Simulation summary

compound & symmetry & case & method & remark & result \\
\hline
hafnium(IV) oxide & Pca2_1, No. 29 & Ti–Si defect pair (Ti_{Hf}–Si_{Hf}), charge +1, spin 1/2, about C1 symmetry, nucleus: Ti with 6 O at 1.84 to 2.24 Å, part of the defect, 5.13 Å from the atom with the most spin & HSE06 hybrid DFT & not checked against measurements; a lower, rearranged state exists; the electron may be partly the host's own & CQ(⁴⁷Ti) 24.5 MHz; η 0.74 \\
amorphous SiO2 with 4.1 OH per nm² & - & band of the Si-O stretch of O bonded to Hf and Si (mixed with the Hf-O stretch of O bonded to Hf and Si; one mode per cell) at the reacting site before the step O-H* + O-HfI3* → (O)2HfI2* + HI (earlier: HfI4 binds at O-H and loses I as HI), 1.5 nm² cell & DFT (PBEsol) & not checked against measurements; one small patch, and a learned potential made the glass & infrared intensity I⊥ (per cell, field perpendicular to the surface plane) 340 km/mol \\
ordered AlSb0.75As0.25 & P-43m, No. 215 & Te on the Sb site, ordered structure, atoms exchanged with the bulk elements & HSE06 hybrid DFT & not checked against measurements & E_form (EF at midgap) -0.25 eV; equilibrium charge state for a mid-gap Fermi level 1 e; defect formation energy of the +1 charge state for EF at the valence band edge -0.96 eV \\
a bilayer of GaSe-type Ga2SeTe (Te-Ga-Ga-Se from the bottom) on ZrSe2 sliding from AbC AbbA to AbC BccB stacking & - & sites lettered from the bottom, anions in capitals, strained to a common lattice & rev-vdW-DF2 & not checked against measurements & in-plane lattice parameter a 3.856 Å \\
monolayer H-MoTe2 on a polar monolayer of α-In2Se3 & - & 2×2 on √3×√3 cells, rotated by 30°, the polar layer strained to fit, as the polar layer's dipole switches from away from H-MoTe2 to toward it & r²SCAN+rVV10 & not checked against measurements; rough, as the gap is nearly or fully closed & change in the electric potential rise from the lower to the upper vacuum region 2.239 V \\
gas-phase silylation reaction Ti(CH3)Cl3 + Si2Cl6 → Ti(SiCl3)Cl3 + SiCl3CH3 & - & - & PW6B95-D3(BJ)//ωB97X-D3(BJ) & not checked against measurements & molar reaction enthalpy ΔrH at T = 298 K -23.8 kJ/mol \\
elementary step CH3CH(CH3)OH* → CH3C(CH3)OH* + H* on the Ru(0001) surface precovered by 3.1 Me-amd nm⁻² & - & 1.59 nm² cell, Me-amd: N,N'-dimethylacetamidinate & rev-vdW-DF2 & this method missed its lab check on clean surfaces' barriers; the barrier may be too high, as the path starts above the reactants' lowest state; it binds differently on the clean surface; the clean surface's cell may differ in width & transition-state destabilisation relative to the clean surface, both energies referenced to the gas (positive = less stable) 1.30 eV \\
aqueous-phase [Sn(H3SiO4)(OH)(H2O)2] & - & seesaw, singlet, ligand bound by 1 O, protonated at O ×3; ligand, in any protonation state: silicate & B3LYP-D4/C-PCM with no outer waters & - & maximum harmonic frequency ω_max 3824 cm^-1 \\
Si(110) with a single hydrogen atom chemisorbed on each first-layer silicon atom & - & etch step (*Si)(*SiH)2Si• + SF4(g) → (*Si)(*SiH)2SiF + SF3(g) (the dangling bond taking F from SF4), lateral cell size: 1.25 nm² & HSE06-D3(BJ)//r²SCAN+rVV10 with a ωB97M-V cluster correction & not checked against measurements; a structure isn't fully relaxed; its electronic state is in doubt & energy required to desorb the volatile reaction product 0.20 eV \\
corundum (aluminum(III) oxide) & - & Ni at an interstitial site, net spin moment: 2 μB for charge +2, 1 μB for charge +1 & HISS + one-dimensional multiphonon theory with HSE06 coupling & from an extrapolated curve; other routes probably dominate; depends on where the coupling is taken; such values missed their lab check badly, and real capture can be far faster & σn (direct multiphonon, 300 K, q = +2) 1.5e-21 cm² \\
non-crystalline Ga-Zn oxide of metal composition Ga:Zn = 5:1 & - & O atom (bonded to 3 Ga; to 4 Ga without the defect; 2.95 Å from the defect) at an O vacancy (charge +2; the missing O was bonded to 3 Ga; nearest metals Ga at 2.3 Å, Ga at 2.3 Å, Ga at 2.9 Å, Ga at 3.0 Å and Zn at 3.3 Å) & r2SCAN meta-GGA & such values missed their lab check; a learned potential made the glass; includes a lasting rearrangement of the glass & ¹⁷O quadrupole coupling constant (C_Q) 5.54 MHz; quadrupole asymmetry parameter η 0.59 \\
YAG (yttrium aluminium garnet) & Ia-3d, No. 230 & Co on the Y site & r²SCAN with HSE06 band edges & less sure for a partly filled d or f shell; the host's gap may be too narrow; this method missed its lab check & transition level ε(+1/0) measured from the VBM 0.92 eV; transition level ε(+1/0) measured down from the CBM 5.33 eV; transition level ε(0/-1) measured from the VBM 2.23 eV; transition level ε(0/-1) measured down from the CBM 4.03 eV; transition level ε(-1/-2) measured from the VBM 5.69 eV; transition level ε(-1/-2) measured down from the CBM 0.56 eV \\
isolated slab with 2 metal-atom layers built from bulk ferroelectric Pca21 ZrO2 in the (001) orientation & - & polar axis [001], H2O-covered surfaces (2 H2O/27 Å² each) & one-shot HSE06 on r²SCAN+rVV10 orbitals and geometries & not checked against measurements; it may have no barrier to the lower form; sensitive to the arrangement of H; only metastable; the k-mesh can miss a band edge & electron affinity from the bulk CBM at the positive polar surface 0.88 eV; bulk-referenced electron affinity (negative polarization face) 1.14 eV \\
CH3 adsorbed on Ru/Si-terminated CsCl-type RuSi(110) precovered with 6.2 CO per nm² & - & periodic surface cell of 0.97 square nanometres & rev-vdW-DF2 & the surface itself rearranges & sum of net atomic Bader charges over the adsorbate -0.62 e; work-function difference between the surface with and without the adsorbate -0.09 eV; highest harmonic wavenumber of the adsorbate 3046 cm^-1 \\
IrCp(CO)2 adsorbed on Ir(211) precovered with 7.7 NH per nm² & - & periodic surface cell of 1.82 square nanometres & r²SCAN+rVV10//rev-vdW-DF2 & the same calculation in rev-vdW-DF2 missed its lab check on clean surfaces & Ead (negative = bound) -3.41 eV \\
single magnesium adatom on a bare TiC(100) surface & - & adsorbed without reacting with the surface & RPBE & the same calculation in r2SCAN+rVV10 missed its lab check & energy required to remove the adatom from the surface to vacuum as a free atom 0.46 eV \\
rhodium aluminide & Pm-3m, No. 221 & Zn on the Rh site & optB86b-vdW on r²SCAN geometries & not checked against measurements & defect formation energy of dissolved Zn, chemical potentials fixed by bulk Zn and bulk Rh 2.69 eV \\
C-type (bixbyite) In2O3(111) without adsorbates & - & surface In atom (bonded to 4 O, and to 2 F of the adsorbate; 1.2 Å below the adsorbate-free surface's top heavy atom) beside reacted F2 (split into 2 × F (on In)), surface coverage 0.56 nm⁻² & PBEsol ΔSCF on r²SCAN+rVV10 geometries & its lab check passed, but had no case like this; other products may be lower & ΔBE(In 3d5/2) vs. the substrate peak 0.60 eV \\
4H-carborundum & - & W on the C site, 4H, C(h) site, q = +2, W off-site in an interstitial-vacancy-like geometry, no phonon-carrier scattering, n_def = 1e20 cm⁻³ & HSE06 (partly with r²SCAN force constants) + T-matrix and Boltzmann transport & the same calculation in r2SCAN missed its lab check on dopants that give free carriers; the defect's scattering is probably a little low; from a small supercell, whose images affect the defect strongly & in-plane (⊥ c) lattice thermal conductivity at 300 K 88.3 W m⁻¹ K⁻¹; κL ∥ c at 300 K 85.0 W m⁻¹ K⁻¹ \\
nickel monosilicide & Pnma, No. 62 & Be diffusion via vacancies, Si-substitutional, in a pair with V_Si, axes chosen so that c > a > b & PBEsol on r²SCAN geometries & the same calculation in r2SCAN missed its lab check & Ea for diffusion at constant cv 1.19 eV \\
H-covered Co(0001) at a coverage of 19.0 H atoms/nm², starting from the clean surface & - & in-plane supercell area: 0.63 nm2 & r²SCAN+rVV10 & - & mean QTAIM (Bader) atomic charge in the starting surface, surface Co subsequently bonded to 3 added H -0.02 e; mean Bader charge of surface Co bonded to 3 added H, after modification 0.28 e; dbb(Co–Co), mean over intact back bonds, before modification, surface Co bonded to 3 added H 2.442 Å; average length of the unbroken Co–Co back bonds after surface modification, for surface Co atoms with 3 added H attached 2.467 Å \\
dipalladium silicide & P-62m, No. 189 & Fe2P prototype, fully relaxed shear in the (11-20)[0001] slip system & RPBE & - & shear force per unit deformed area at 15.8% shear strain 10.6 GPa; shear force per unit deformed area at 16.6% shear strain 10.8 GPa; shear force per unit deformed area at 17.1% shear strain 10.7 GPa; shear force per unit deformed area at 17.5% shear strain 9.86 GPa; shear force per unit deformed area at 18.4% shear strain 9.05 GPa; shear force per unit deformed area at 19.2% shear strain 8.98 GPa \\
alpha-Ga2O3 & R-3c & Ba on Ga's site & DD-RSH-CAM & this method missed its lab check on levels & ZPL (e⁻ capture at q = 0) 3.64 eV; relaxation energy for electron capture in charge state 0 1.33 eV; avg. phonon energy (e⁻ capture at q = 0) 73 meV; Huang–Rhys factor S (lower bound, electron capture, q = 0) 18.2; classical barrier for nonradiative electron capture in the 0 charge state 1.01 eV; emission peak energy for radiative electron capture in charge state 0 2.31 eV \\
F_i in a supercell of m-ZrO2(010) between TiN(001) electrode slabs with an added 5.5 O per nm² & - & electrode side of interface 1, 2.4 Å from the interface, 9.2×10¹³ /cm² & r2SCAN meta-GGA & one site in one model; the defect moves or rebonds away from this site & shortest interatomic distance from the F atom to a bonded neighbor, Ti 2.120 Å; net Bader charge of the F atom -0.86 e \\